Calculated properties

Within DFT (r2SCAN), an O atom (bonded to 1 In and 2 Zn; to 2 In and 2 Zn without the defect; 2.34 Å from the defect) at interstitial H (charge -1; as a hydroxyl; nearest metals Ga at 2.4 Å, Zn at 2.5 Å, In at 2.6 Å, Zn at 2.8 Å and Zn at 2.8 Å) in a-InGaZnO (In:Ga:Zn = 1:3:2) (remark: not checked against measurements; a learned potential made the glass; metals trap two of the electrons, and in HSE06 such forms are almost never as stable as charge +1; without the cell's charged background, about 0.2 eV higher per unit of positive charge; with the core hole its sign may differ) is found to have an initial-state O 1s core-level binding energy shift relative to the O average in the defect-free film of -0.68 eV and an initial-state O 1s core-level shift (CLS) from the same atom's binding energy in the pristine structure of -0.26 eV.
An O atom (bonded to 2 In and 1 Ga; 3.05 Å from the defect) at an O vacancy holding two H (charge +2; as one H on metal and a hydroxyl; the missing O was bonded to 4 In; nearest metals In at 2.1 Å, In at 2.2 Å, In at 2.5 Å, In at 2.6 Å and Ga at 3.6 Å) in a-InGaO (In:Ga = 2:1) was studied in DFT (r2SCAN) (remark: not checked against measurements; a learned potential made the glass; without the cell's charged background, about 0.2 eV higher per unit of positive charge; with the core hole its sign may differ), where its initial-state O 1s core-level binding energy shift relative to the O average in the defect-free film equals -0.02 eV and its initial-state O 1s core-level shift (CLS) from the same atom's binding energy in the pristine structure equals 0.18 eV.